DFT results

crystal; space group; functional; result
CrAsO4; Imma; r2SCAN+U; mean electron mass 1.60 m_e
C10H22N4O8; P1; r2SCAN+rVV10 shifted to the HSE06 gap; "onset of direct absorption at 1 per μm 4.19 eV; theoretical onset above band gap 0.05 eV; onset of direct absorption at 10 per μm 4.93 eV; direct absorption at 589 nm 0.00 per μm; efficiency of an ideal solar cell 0.5 μm thick by direct absorption 0.0 %"
CuNiSe2; P-1; DFT (r2SCAN); volume 16.6 Å³/atom
C16H15N; P21; hybrid DFT (HSE06); "theoretical least direct gap 3.38 eV; theoretical band gap with spin-orbit coupling 3.38 eV"
Na2TeO4; Pbcn; hybrid DFT (HSE06); theoretical band gap 3.89 eV
Fe-Ga-Al compound Fe6GaAl; P4/mmm; DFT (r2SCAN); "elastic constant (C11) 189 GPa; elastic constant (C12) 159 GPa; elastic constant (C13) 169 GPa; elastic constant (C33) 182 GPa; elastic constant (C44) 139 GPa; elastic constant (C66) 127 GPa"
BiCmI6; C2; r2SCAN+rVV10; "sizes of spin moments (with spin-orbit coupling, Cm) 6.67 μB; net spin moment (with spin-orbit coupling) 6.84 μB per formula unit"
LaCo4; I4/mmm; DFT (r2SCAN); "plasma frequency 3.59 eV; rms Fermi velocity 3.45 ×10⁵ m/s; resistivity times mean free path 17.5 ×10⁻¹⁶ Ω m²; lowest plasma frequency 2.71 eV; highest plasma frequency 3.96 eV; resistivity times mean free path along best axis 14.6 ×10⁻¹⁶ Ω m²"
Sc-Pd-Au compound ScPdAu; Cmcm; DFT (r2SCAN); states at the Fermi level 0.55 per eV per atom
gold zinc antimonide AuZnSb2; Cm; DFT (r2SCAN); "reflectance (450 nm) 60 %; reflectance (550 nm) 60 %; reflectance (633 nm) 62 %; reflectance (650 nm) 61 %"
FeCr4F12; Immm; hybrid DFT (HSE06); "sizes of the largest moments within atomic spheres (Fe) 3.60 μB; sizes of the largest moments within atomic spheres (Cr) 2.80 μB"
CdAlRhO4; P4122; DFT (r2SCAN); distance to the next valence band 0.00 eV